Computed values

At the r2SCAN+rVV10 level, Hf<sub>0.75</sub>Zr<sub>0.25</sub>O<sub>2</sub> with the monoclinic P21/c structure, Ba acceptors on 6.25% of the cation sublattice, O-site vacancies (3.12%) providing charge compensation (stress-free, one quasi-random Hf23Zr7Ba2O62 cell) shows an effective coordination number of Ba of 5.8, a mean bond length of Ba of 2.564 Å, an effective coordination number of Hf of 6.6, a mean bond length of Hf of 2.125 Å, an effective coordination number of Zr of 6.3 and a mean bond length of Zr of 2.129 Å.